Simulation summary

r2SCAN+rVV10 gives tetragonal Zn₂AuGaTe₄ (#121) a √⟨u_c²⟩ of Zn at 298 K of 0.130 Å, a square root of the mean-square displacement (MSD) of Zn along an axis normal to c at 298 K of 0.130 Å, a √⟨u_c²⟩ of Au at 298 K of 0.167 Å, a square root of the mean-square displacement (MSD) of Au along an axis normal to c at 298 K of 0.166 Å, a √⟨u_c²⟩ of Ga at 298 K of 0.111 Å and a square root of the mean-square displacement (MSD) of Ga along an axis normal to c at 298 K of 0.114 Å. r²SCAN gives monoclinic BaTiO₃ (barium titanate) (#15) a r.m.s. amplitude of vibration of barium parallel to the a axis at 298 K of 0.097 Å, a u_rms(Ba) along b at 298 K of 0.108 Å, a √⟨u_c²⟩ of Ba at 298 K of 0.085 Å, a r.m.s. amplitude of vibration of titanium parallel to the a axis at 298 K of 0.080 Å, a u_rms(Ti) along b at 298 K of 0.089 Å and a √⟨u_c²⟩ of Ti at 298 K of 0.070 Å. r2SCAN+U gives triclinic FeTi₄(PO₄)₆ (#2) a r.m.s. amplitude of vibration of iron parallel to the a axis at 298 K of 0.080 Å, a u_rms(Fe) along b at 298 K of 0.080 Å, a √⟨u_c²⟩ of Fe at 298 K of 0.079 Å, a r.m.s. amplitude of vibration of titanium parallel to the a axis at 298 K of 0.067 Å, a u_rms(Ti) along b at 298 K of 0.067 Å and a √⟨u_c²⟩ of Ti at 298 K of 0.067 Å. r²SCAN gives orthorhombic Mg₂GaPN₄ (#31) a r.m.s. amplitude of vibration of magnesium parallel to the a axis at 298 K of 0.067 Å, a u_rms(Mg) along b at 298 K of 0.065 Å, a √⟨u_c²⟩ of Mg at 298 K of 0.074 Å, a r.m.s. amplitude of vibration of gallium parallel to the a axis at 298 K of 0.062 Å, a u_rms(Ga) along b at 298 K of 0.059 Å and a √⟨u_c²⟩ of Ga at 298 K of 0.060 Å. r²SCAN gives triclinic KC₃O₅N₄H (#2) a r.m.s. amplitude of vibration of hydrogen parallel to the a axis at 298 K of 0.240 Å, a u_rms(H) along b at 298 K of 0.223 Å and a √⟨u_c²⟩ of H at 298 K of 0.271 Å. r2SCAN+rVV10 predicts that MgZrSe3 (P21/m) has a r.m.s. amplitude of vibration of magnesium parallel to the a axis at 298 K of 0.114 Å, a u_rms(Mg) along b at 298 K of 0.120 Å, a √⟨u_c²⟩ of Mg at 298 K of 0.120 Å, a r.m.s. amplitude of vibration of zirconium parallel to the a axis at 298 K of 0.110 Å, a u_rms(Zr) along b at 298 K of 0.092 Å and a √⟨u_c²⟩ of Zr at 298 K of 0.100 Å. r2SCAN+U predicts that orthorhombic Cs₂LiMnO₄ (#36) has a r.m.s. amplitude of vibration of cesium parallel to the a axis at 298 K of 0.127 Å, a u_rms(Cs) along b at 298 K of 0.145 Å, a √⟨u_c²⟩ of Cs at 298 K of 0.140 Å, a r.m.s. amplitude of vibration of lithium parallel to the a axis at 298 K of 0.125 Å, a u_rms(Li) along b at 298 K of 0.140 Å and a √⟨u_c²⟩ of Li at 298 K of 0.126 Å. r²SCAN predicts that AgGa(SeO4)2 (C2/m) has a r.m.s. amplitude of vibration of silver parallel to the a axis at 298 K of 0.157 Å, a u_rms(Ag) along b at 298 K of 0.198 Å, a √⟨u_c²⟩ of Ag at 298 K of 0.106 Å, a r.m.s. amplitude of vibration of gallium parallel to the a axis at 298 K of 0.099 Å, a u_rms(Ga) along b at 298 K of 0.081 Å and a √⟨u_c²⟩ of Ga at 298 K of 0.093 Å. r²SCAN gives orthorhombic Sr₂BN₂F (#62) a r.m.s. amplitude of vibration of strontium parallel to the a axis at 298 K of 0.092 Å, a u_rms(Sr) along b at 298 K of 0.093 Å, a √⟨u_c²⟩ of Sr at 298 K of 0.101 Å, a r.m.s. amplitude of vibration of boron parallel to the a axis at 298 K of 0.093 Å, a u_rms(B) along b at 298 K of 0.091 Å and a √⟨u_c²⟩ of B at 298 K of 0.093 Å. r²SCAN gives orthorhombic SrTm₂O₄ (#62) a r.m.s. amplitude of vibration of oxygen parallel to the a axis at 298 K of 0.081 Å, a u_rms(O) along b at 298 K of 0.071 Å and a √⟨u_c²⟩ of O at 298 K of 0.077 Å. r2SCAN+rVV10 gives monoclinic AgGe₂AsSe₆ (#15) a r.m.s. amplitude of vibration of arsenic parallel to the a axis at 298 K of 0.131 Å, a u_rms(As) along b at 298 K of 0.119 Å, a √⟨u_c²⟩ of As at 298 K of 0.146 Å, a r.m.s. amplitude of vibration of selenium parallel to the a axis at 298 K of 0.119 Å, a u_rms(Se) along b at 298 K of 0.151 Å and a √⟨u_c²⟩ of Se at 298 K of 0.132 Å. r2SCAN+rVV10 gives trigonal Ba₃Cu₂Zn₂As₄ (#164) a √⟨u_c²⟩ of As at 298 K of 0.097 Å and a square root of the mean-square displacement (MSD) of As along an axis normal to c at 298 K of 0.086 Å. r²SCAN gives LiB6C (Amm2) a r.m.s. amplitude of vibration of carbon parallel to the a axis at 298 K of 0.049 Å, a u_rms(C) along b at 298 K of 0.066 Å and a √⟨u_c²⟩ of C at 298 K of 0.049 Å. r²SCAN gives hexagonal Mn₃Ni (#194) a √⟨u_c²⟩ of Mn at 298 K of 0.078 Å, a square root of the mean-square displacement (MSD) of Mn along an axis normal to c at 298 K of 0.077 Å, a √⟨u_c²⟩ of Ni at 298 K of 0.074 Å and a square root of the mean-square displacement (MSD) of Ni along an axis normal to c at 298 K of 0.075 Å. r2SCAN+U predicts that hexagonal Mn₃TiO₈ (#186) has a √⟨u_c²⟩ of Mn at 298 K of 0.064 Å, a square root of the mean-square displacement (MSD) of Mn along an axis normal to c at 298 K of 0.053 Å, a √⟨u_c²⟩ of Ti at 298 K of 0.059 Å, a square root of the mean-square displacement (MSD) of Ti along an axis normal to c at 298 K of 0.066 Å, a √⟨u_c²⟩ of O at 298 K of 0.072 Å and a square root of the mean-square displacement (MSD) of O along an axis normal to c at 298 K of 0.066 Å. r²SCAN predicts that monoclinic RuAsP (#10) has a r.m.s. amplitude of vibration of ruthenium parallel to the a axis at 298 K of 0.051 Å, a u_rms(Ru) along b at 298 K of 0.048 Å, a √⟨u_c²⟩ of Ru at 298 K of 0.050 Å, a r.m.s. amplitude of vibration of arsenic parallel to the a axis at 298 K of 0.054 Å, a u_rms(As) along b at 298 K of 0.061 Å and a √⟨u_c²⟩ of As at 298 K of 0.055 Å. r2SCAN+rVV10 predicts that monoclinic Cu₂HgSnTeSe₃ (#8) has a r.m.s. amplitude of vibration of copper parallel to the a axis at 298 K of 0.143 Å, a u_rms(Cu) along b at 298 K of 0.143 Å, a √⟨u_c²⟩ of Cu at 298 K of 0.149 Å, a r.m.s. amplitude of vibration of mercury parallel to the a axis at 298 K of 0.157 Å, a u_rms(Hg) along b at 298 K of 0.173 Å and a √⟨u_c²⟩ of Hg at 298 K of 0.149 Å. r2SCAN+rVV10 predicts that tetragonal MgHgZn₂Se₄ (#121) has a √⟨u_c²⟩ of Mg at 298 K of 0.117 Å, a square root of the mean-square displacement (MSD) of Mg along an axis normal to c at 298 K of 0.124 Å, a √⟨u_c²⟩ of Hg at 298 K of 0.144 Å, a square root of the mean-square displacement (MSD) of Hg along an axis normal to c at 298 K of 0.160 Å, a √⟨u_c²⟩ of Zn at 298 K of 0.124 Å and a square root of the mean-square displacement (MSD) of Zn along an axis normal to c at 298 K of 0.124 Å. r²SCAN gives EuMgH4 (Cmc21) a r.m.s. amplitude of vibration of europium parallel to the a axis at 298 K of 0.084 Å, a u_rms(Eu) along b at 298 K of 0.131 Å, a √⟨u_c²⟩ of Eu at 298 K of 0.112 Å, a r.m.s. amplitude of vibration of magnesium parallel to the a axis at 298 K of 0.099 Å, a u_rms(Mg) along b at 298 K of 0.098 Å and a √⟨u_c²⟩ of Mg at 298 K of 0.098 Å. r2SCAN+rVV10 predicts that tetragonal Mg₂SnSiAs₄ (#82) has a √⟨u_c²⟩ of Mg at 298 K of 0.124 Å, a square root of the mean-square displacement (MSD) of Mg along an axis normal to c at 298 K of 0.115 Å, a √⟨u_c²⟩ of Sn at 298 K of 0.097 Å, a square root of the mean-square displacement (MSD) of Sn along an axis normal to c at 298 K of 0.101 Å, a √⟨u_c²⟩ of Si at 298 K of 0.092 Å and a square root of the mean-square displacement (MSD) of Si along an axis normal to c at 298 K of 0.095 Å. r2SCAN+U predicts that orthorhombic Y₂FeRuO₇ (#74) has a r.m.s. amplitude of vibration of yttrium parallel to the a axis at 298 K of 0.077 Å, a u_rms(Y) along b at 298 K of 0.082 Å, a √⟨u_c²⟩ of Y at 298 K of 0.079 Å, a r.m.s. amplitude of vibration of iron parallel to the a axis at 298 K of 0.063 Å, a u_rms(Fe) along b at 298 K of 0.065 Å and a √⟨u_c²⟩ of Fe at 298 K of 0.063 Å. r²SCAN predicts that LiBC (P63/mmc) has a √⟨u_c²⟩ of Li at 298 K of 0.104 Å, a square root of the mean-square displacement (MSD) of Li along an axis normal to c at 298 K of 0.096 Å, a √⟨u_c²⟩ of B at 298 K of 0.070 Å, a square root of the mean-square displacement (MSD) of B along an axis normal to c at 298 K of 0.053 Å, a √⟨u_c²⟩ of C at 298 K of 0.080 Å and a square root of the mean-square displacement (MSD) of C along an axis normal to c at 298 K of 0.050 Å. r²SCAN predicts that La3WO6(BO3) (P63) has a √⟨u_c²⟩ of O at 298 K of 0.099 Å and a square root of the mean-square displacement (MSD) of O along an axis normal to c at 298 K of 0.105 Å. r2SCAN+rVV10 predicts that rhombohedral CdInPSe (#160) has a √⟨u_c²⟩ of Se at 298 K of 0.108 Å and a square root of the mean-square displacement (MSD) of Se along an axis normal to c at 298 K of 0.124 Å.